Relaxed structures from a DFT study of B at the Σ13 (510)[001] symmetric tilt grain boundary in bcc W

They can include metastable forms and reference structures, such as a clean host or a free molecule. Learned potentials proposed many of the starting structures, and made any amorphous part.

A slab (W126), relaxed in r2SCAN with the first 18 atoms held:
126
Lattice="4.7535 8.0794 0 -4.7535 8.0794 0 0 0 38.36" pbc="T T F"
W -2.377 4.613 16.933
W 0.791 4.613 16.933
W -0.793 12.692 16.933
W -2.377 7.829 17.267
W 0.791 7.829 17.267
W 3.96 7.829 17.267
W -0.793 2.79 18.548
W -2.377 10.868 18.548
W 0.791 10.869 18.548
W -0.793 6.005 18.559
W 2.375 6.005 18.559
W 0.791 14.084 18.559
W -2.377 7.837 19.839
W 0.791 7.836 19.839
W 3.96 7.837 19.839
W -2.377 4.613 20.189
W 0.791 4.613 20.189
W -0.793 12.692 20.189
W -0.802 8.294 6.497
W 2.386 8.293 6.497
W -3.966 8.42 6.508
W 0.806 3.195 7.038
W -0.936 11.594 7.096
W 2.504 11.589 7.099
W -2.366 6.549 7.545
W 0.79 6.577 7.521
W -0.805 14.625 7.546
W 0.792 9.657 8.107
W -0.819 1.554 8.169
W -2.35 9.629 8.172
W 0.792 12.727 8.749
W -0.784 4.663 8.779
W 2.363 4.664 8.783
W -3.963 7.743 9.42
W -0.778 7.746 9.426
W 2.361 7.747 9.425
W 0.791 2.781 10.067
W -0.789 10.873 10.066
W 2.371 10.873 10.068
W -2.377 5.888 10.655
W 0.79 5.894 10.668
W -0.794 13.968 10.656
W -2.374 9.005 11.262
W 0.791 9.016 11.257
W 3.957 9.006 11.262
W -0.795 4.031 11.903
W -2.376 12.11 11.903
W 0.791 12.115 11.9
W -3.962 7.146 12.509
W -0.792 7.145 12.509
W 2.374 7.145 12.509
W 0.791 2.179 13.167
W -0.793 10.259 13.169
W 2.376 10.259 13.169
W -2.377 5.271 13.762
W 0.791 5.27 13.768
W -0.794 13.351 13.763
W -2.379 8.412 14.336
W 0.791 8.412 14.335
W 3.961 8.412 14.337
W -0.793 3.418 15.049
W -2.378 11.498 15.05
W 0.791 11.499 15.05
W -0.793 6.504 15.552
W 2.375 6.504 15.552
W 0.791 14.583 15.552
W 0.791 1.623 16.308
W -0.793 9.703 16.309
W 2.375 9.703 16.309
W 0.791 1.625 20.81
W -0.793 9.704 20.809
W 2.376 9.704 20.812
W -0.793 6.515 21.561
W 2.376 6.515 21.559
W 0.791 14.595 21.561
W -0.793 3.425 22.066
W -2.378 11.504 22.066
W 0.792 11.505 22.066
W -2.377 8.417 22.772
W 0.792 8.418 22.772
W 3.961 8.418 22.772
W -2.377 5.279 23.35
W 0.792 5.278 23.351
W -0.793 13.358 23.35
W 0.793 2.188 23.958
W -0.794 10.268 23.958
W 2.376 10.267 23.961
W -3.962 7.155 24.611
W -0.792 7.155 24.611
W 2.376 7.154 24.604
W -0.792 4.04 25.205
W 2.376 4.039 25.207
W 0.791 12.119 25.205
W -2.377 9.019 25.841
W 0.793 9.02 25.841
W 3.96 9.02 25.841
W -2.377 5.91 26.463
W 0.79 5.905 26.459
W -0.791 13.984 26.459
W 0.788 2.794 27.083
W -0.789 10.873 27.083
W 2.376 10.887 27.088
W -3.961 7.765 27.705
W -0.793 7.764 27.706
W 2.376 7.773 27.688
W -0.799 4.668 28.298
W 2.376 4.653 28.298
W 0.798 12.747 28.299
W -0.81 1.54 28.933
W -2.377 9.617 28.94
W 0.809 9.619 28.932
W -2.377 6.518 29.617
W 0.806 6.54 29.574
W -0.807 14.62 29.572
W 0.762 3.42 30.177
W -0.762 11.498 30.175
W 2.377 11.524 30.248
W -3.974 8.415 30.811
W -0.779 8.417 30.81
W 2.377 8.452 30.84
W 2.383 5.033 31.339
W -0.629 5.4 31.268
W 0.622 13.482 31.27
W -0.781 2.088 31.86
W 0.783 10.169 31.859
W -2.379 10.325 31.854
